Simulation summary

When NH3 adsorbed on Si-terminated IrSi(011) (axes b < a < c) is calculated with detailed balance with unit sticking on optB88-vdW//rev-vdW-DF2 (remark: the same calculation in rev-vdW-DF2 missed its lab check on binding energies), the log10 of the desorption rate constant in s⁻¹ at 200 °C is 3.8, the log10 of the desorption rate constant in s⁻¹ at 300 °C is 5.8 and the log10 of the desorption rate constant in s⁻¹ at 400 °C is 7.1.
We ran detailed balance with unit sticking on rev-vdW-DF2 on Ru(dmbd)(CO)3 adsorbed on Ru(10-15) (dmbd: 2,3-dimethylbutadiene) (remark: this method missed its lab check on binding energies) and found that its log10 of the desorption rate constant in s⁻¹ at 200 °C is -22.8, its log10 of the desorption rate constant in s⁻¹ at 300 °C is -15.1 and its log10 of the desorption rate constant in s⁻¹ at 400 °C is -9.8.
When SiClF3 adsorbed on Si-terminated C54-TiSi2(111) is calculated with detailed balance with unit sticking on r2SCAN+rVV10//rev-vdW-DF2 (remark: the same calculation in rev-vdW-DF2 missed its lab check on binding energies), the log10 of the desorption rate constant in s⁻¹ at 200 °C is 13.3, the log10 of the desorption rate constant in s⁻¹ at 300 °C is 13.6 and the log10 of the desorption rate constant in s⁻¹ at 400 °C is 13.8.
When CH₃CCH/Rh(211) is calculated with detailed balance with unit sticking on RPBE//rev-vdW-DF2 (remark: the same calculation in rev-vdW-DF2 missed its lab check on binding energies), the log10 of the desorption rate constant in s⁻¹ at 200 °C is -2.5, the log10 of the desorption rate constant in s⁻¹ at 300 °C is 1.0 and the log10 of the desorption rate constant in s⁻¹ at 400 °C is 3.4.